| compound | theory | remark | result |
|---|---|---|---|
| junction between ZnSTe (Te content 87.5%) and CdSSe (Se content 43.75%), strained to ZnTe (001) | HSE06 with spin–orbit coupling | - | Ec(CdS0.5625Se0.4375) - Ec(ZnS0.125Te0.875) -1.132 eV; Ev(ZnS0.125Te0.875) - Ev(CdS0.5625Se0.4375) 0.950 eV; calculated bandgap of ZnS0.125Te0.875 1.834 eV; calculated bandgap of CdS0.5625Se0.4375 1.652 eV |
| junction between SiGe (Ge content 96.875%) and SiGe (Ge content 68.75%), strained to Ge (001) | HSE06 with spin–orbit coupling | - | Ec(Si0.3125Ge0.6875) - Ec(Si0.03125Ge0.96875) -0.147 eV; Ev(Si0.03125Ge0.96875) - Ev(Si0.3125Ge0.6875) 0.168 eV; calculated bandgap of Si0.03125Ge0.96875 0.733 eV; calculated bandgap of Si0.3125Ge0.6875 0.753 eV |
| Al0.8125Ga0.1875Sb/AlSb on AlSb(001) | HSE06 with spin–orbit coupling | - | Ec(AlSb) - Ec(Al0.8125Ga0.1875Sb) 0.015 eV; Ev(Al0.8125Ga0.1875Sb) - Ev(AlSb) 0.097 eV; calculated bandgap of Al0.8125Ga0.1875Sb 1.431 eV; calculated bandgap of AlSb 1.543 eV |
| junction between In0.125Al0.625Ga0.25N and InAlN (In content 18.75%), strained to GaN (0001) | HSE06 with spin–orbit coupling | - | Ec(In0.1875Al0.8125N) - Ec(In0.125Al0.625Ga0.25N) -0.053 eV; calculated bandgap of In0.125Al0.625Ga0.25N 3.817 eV |
| junction between GaPSb (Sb content 87.5%) and InP, strained to InP (001) | HSE06 with spin–orbit coupling | - | Ec(InP) - Ec(GaP0.125Sb0.875) -0.502 eV; Ev(GaP0.125Sb0.875) - Ev(InP) 1.112 eV; calculated bandgap of GaP0.125Sb0.875 0.773 eV; calculated bandgap of InP 1.384 eV |
| In0.3125Al0.6875As/AlAs0.5Sb0.5 on InP(001) | HSE06 with spin–orbit coupling | - | Ec(AlAs0.5Sb0.5) - Ec(In0.3125Al0.6875As) 0.142 eV; Ev(In0.3125Al0.6875As) - Ev(AlAs0.5Sb0.5) -0.285 eV; calculated bandgap of In0.3125Al0.6875As 1.709 eV; calculated bandgap of AlAs0.5Sb0.5 1.566 eV |
| junction between Ba0.5Ca0.5ZrO3 and YScO3, strained to SrSnO3 (001) | a dielectric-dependent hybrid with spin–orbit coupling | this method failed a lab check: barrier for electrons | Ec(YScO3) - Ec(Ba0.5Ca0.5ZrO3) 1.530 eV |
| Si0.0625Ge0.9375/Si0.3125Ge0.6875 on Ge(110) | HSE06 with spin–orbit coupling | - | Ec(Si0.3125Ge0.6875) - Ec(Si0.0625Ge0.9375) -0.010 eV; Ev(Si0.0625Ge0.9375) - Ev(Si0.3125Ge0.6875) 0.163 eV; calculated bandgap of Si0.0625Ge0.9375 0.740 eV; calculated bandgap of Si0.3125Ge0.6875 0.893 eV |